[hybrid DFT (HSE06)] rhombohedral germanium (Ge) in #166: density of states within about 0.2 eV of the Fermi level = 0.412 states/eV per atom, mean Fermi velocity = 15.51 10⁵ m/s
[MACE-MPA-0 (machine-learned potential)] Pd2AuCuSn4 in P312: bulk modulus = 81 GPa
[MACE-MPA-0 (machine-learned potential)] hexagonal Ti3Ni2Ga3 in #189 (remark: without LO-TO splitting): highest zone-center phonon frequency = 235 cm⁻¹
[SOGGA11] tetragonal FeAlSn in #107, +2.25% biaxial strain in the (001) plane: net magnetic moment = 0.3 μB per atom
[hybrid DFT (HSE06)] hexagonal neptunium monophosphide (NpP) in #194: density of states within about 0.2 eV of the Fermi level = 0.240 states/eV per atom, spin polarisation near the Fermi level = 74.36 %, largest spin moment on one atom = 3.519 μB [experiment: NpP (NaCl type, Fm-3m): ordered moment 2.3 μB (for Np, larger of two moments in 3+3- structure)]
[MACE-MPA-0 (machine-learned potential)] Pt3CuGe6 in R-3m: volume = 18 Å³ per atom
[DFT-PBEsol] tetragonal NaCaIrH6 in #119: volume = 10 Å³ per atom
[MS1] tetragonal Sc4FeZn3 in #123: formation energy = -0.3 eV per atom
[DFT (LDA)] C2H4N2Se2 in P21/c, on the lattice of C2H4N2S2: mean electron effective mass = 1.04 electron masses
[MS0] Bi2LaAlO6 in P4/mmm: volume = 14 Å³ per atom
[Stillinger-Weber (force field)] monoclinic CdZn4SeTe4 in #8: bulk modulus = 54 GPa
[HSE03] tetragonal La2AsBi in #123: calculated band gap = 0.0 eV